Simulation summary

rev-vdW-DF2 predicts that In2Ga2SSe3 [#6] (-2.4% isotropic strain within the (001) plane) has a volume of 25.6 Å³/atom.